DFT results

crystal & system & functional & remark & initial-state O 1s binding-energy shift (relative to its element's mean in the defect-free film) [eV] & initial-state O 1s binding-energy shift (relative to the same atom without the defect) [eV] \\
\hline
InGaZnO$_4$ quenched into the amorphous state at 3 K ps⁻¹ & O atom (bonded to 2 In and 1 Ga; to 2 In, 1 Ga and 1 Zn without the defect; 2.71 Å from the defect) at an O vacancy (charge 0; the missing O was bonded to 3 In and 1 Zn; nearest metals In at 1.4 Å, In at 2.0 Å, In at 2.7 Å, Zn at 2.7 Å and Ga at 3.1 Å) & r2SCAN meta-GGA & not checked against measurements; a learned potential made the glass; it may ionize in a larger cell; with the core hole its sign may differ & -0.29 & 0.04 \\